[DFT (PBEsol)] Al7 As6 P1 in R3m, rhombohedral, (0001) biaxial strain, ε = -1%: V/N = 22 Å³ per atom
[rev-vdW-DF2] Co1 I3 In1 in C2/m, monoclinic, cell parameters taken from InMnI3: maximum local spin moment = 2.236 μB